Simulation summary

Crystal; Space group; Functional; Remark; Calculated E_CBM − E_VBM over the mesh k-points only (may exceed the true E_g, taken as 0 if below 0.1 eV) [eV]
Dy12Mn6Al; Im-3; DFT (PBE); 4f levels left out; 0.00
SrCrGe2O7; Cmcm, no. 63; r2SCAN meta-GGA; -; 0.00